Compound & Symmetry & System & Theory & Remark & Result \\
\hline
zinc-blende AlAs & - & defect pair of an O substitutional on As and a Be substitutional on Al, charge 0, atom: Be with 3 As at 2.21 Å, part of the defect & r2SCAN ΔSCF & such values missed their lab check, which had only other elements; one k-point can split like atoms by about 0.3 eV; functionals differ on Be's initial-state shifts & initial-state part of the Be 1s shift (relative to Be on Al's site at charge -1) 0.57 eV; final-state (screening) part of the Be 1s shift (relative to Be on Al's site at charge -1) 0.22 eV \\
cubic diamond (C) & - & defect pair of O on a lattice site and Be on a lattice site, charge -2, atom: Be with 1 O at 1.59 Å and 3 C at 1.64 to 1.65 Å, part of the defect & r2SCAN ΔSCF & such values missed their lab check, which had only other elements; one k-point can split like atoms by about 0.3 eV; functionals differ on Be's initial-state shifts & initial-state part of the Be 1s shift (relative to Be on C's site at charge -2) 1.48 eV; final-state (screening) part of the Be 1s shift (relative to Be on C's site at charge -2) 0.23 eV \\
wurtzite BeO & P63mc & vacancy of Be next to a vacancy of O, charge -2, atom: Be with 4 O at 1.54 to 1.71 Å, 2.6 Å from the defect & r2SCAN ΔSCF & such values missed their lab check, which had only other elements; functionals differ on Be's initial-state shifts & initial-state part of the Be 1s shift (relative to the perfect crystal) -1.58 eV; final-state (screening) part of the Be 1s shift (relative to the perfect crystal) -0.02 eV \\